| compound | symmetry | system | theory | electronic DOS in a window of about ±0.4 eV centered on the Fermi energy [states/eV per atom] |
|---|---|---|---|---|
| MgCu2 | R-3m | under -1.5% of biaxial strain in the (111) plane | PBEsol | 0.374 |